Calculated properties

* the gas-phase ligand exchange GaHF2 + AlH3 → GaH2F + AlH2F: PW6B95-D3(BJ)//ωB97X-D3(BJ) (remark: not checked against measurements) enthalpy of reaction at 298 K -99.9 kJ/mol
* gaseous SnClBr2, name: dibromochlorotin: G0W0@ωB97X-D3(BJ)//ωB97X-D3(BJ) (remark: not checked against measurements) binding energy of occupied level 1, counted from the highest, with levels of like energy grouped 9.4 eV, binding energy of occupied level 2, counted from the highest, with levels of like energy grouped 11.0 eV, binding energy of occupied level 3, counted from the highest, with levels of like energy grouped 11.3 eV, binding energy of occupied level 4, counted from the highest, with levels of like energy grouped 11.7 eV, binding energy of occupied level 5, counted from the highest, with levels of like energy grouped 11.7 eV, binding energy of occupied level 6, counted from the highest, with levels of like energy grouped 12.0 eV
* a-Si:H supercell of composition H12Si108 (hydrogen atomic fraction 10%), reaction Si-Si + HBr → Si-Br + H-Si of one molecule with one Si-Si bond, at one 2.31 Å bond picked as typical, with the attacked Si bonded to 4 Si, and the leaving Si to 4 Si at angles of 100°, 103° and 109° to the bond, before the molecule comes: r2SCAN+rVV10 (remark: a learned potential made the glass) net Bader charge of the silicon atom under attack 0.04 e, Bader charge on the leaving Si atom 0.01 e
* trifluoroacetylacetone (enol) adsorbed on bare monoclinic HfO2(-111), coverage 0.76 per nm², intact: HSE06-D3//r2SCAN+rVV10 (remark: not checked against measurements; at best metastable, as a reacted form is lower in r2SCAN+rVV10) E_ads (negative for stable adsorption) -2.30 eV
* β-Si3N4(10-10) with 4.5 NH2 and 4.5 NH per nm², band of the antisymmetric N-H stretch of weakly hydrogen-bonded NH2 bonded to Si (one mode per cell) at the reacting site after the step N-H* + Hf(NMe2)4 → N-Hf(NMe2)3* + HNMe2, 1.3 nm² cell: rev-vdW-DF2 (remark: such values missed their lab check in r2SCAN+rVV10; the product may have lower forms) harmonic frequency 3410 cm-1
* breaking of the Hf–O bond of cluster Hf(OH)3–OTi(OH)3 (model of doped or mixed HfO2) by H2O2 in water without cleaving the O–O bond of H2O2, 3 further explicit waters, etchant at 1 mol/L, a path on which the metal first binds the new group: LC-ωPBE-D3(BJ)/SMD//B3LYP-D4 (remark: this method missed its lab check; includes the metal's uptake of water; the metal may hold too few waters; forms with a further bridge, which can be much lower, were left out) Gibbs free energy at 25 °C of the 3rd intermediate (bond uncleaved, newly coordinated non-aqua ligand on the metal) minus that of the isolated reactants -39.6 kJ/mol, relative Gibbs energy of TS4 (Hf-O bond breaking, 25 °C, separated reactants set to zero) 1.1 kJ/mol, Gibbs free energy of the product complex relative to the separated reactants at 25 °C -30.2 kJ/mol
* sinoite (Si2N2O), Co dopant on a Si site (Co_Si), charge +1, spin 3, about C1 symmetry, nucleus: Si with 1 O at 1.61 Å and 3 N at 1.71 to 1.76 Å, 3.22 Å from the atom with the most spin, mean of 2 alike: DD-PBE0 on HSE06 geometries (remark: the isotropic part lacks core polarization) isotropic ²⁹Si hyperfine parameter A_iso 4.25 MHz, b(²⁹Si) (A∥ = a + 2b) -0.32 MHz
* InAlP2 (P-4m2) with 3.12% of the P sites occupied by Si (6.8×10²⁰ cm⁻³), ordered alloy, periodic array of neutral dopants, at the undoped r2SCAN lattice, no spin-orbit coupling: HSE06 on r2SCAN geometries (remark: not checked against measurements; the valence band edge is ill-defined) calculated mean energy of the in-gap dopant band (minority spin, VBM = 0) 0.60 eV, calculated lowest energy of the in-gap impurity band in the minority-spin channel with respect to the valence band edge 0.44 eV, calculated upper edge of the minority-spin impurity band in the gap, measured from the valence band maximum 0.80 eV, filling fraction of the minority-spin dopant-induced band in the bandgap 0.0 %, Si contribution to the minority-spin impurity band in the band gap 20 %, projection of the spin-down (minority) in-gap impurity band onto the atoms adjacent to Si 28 %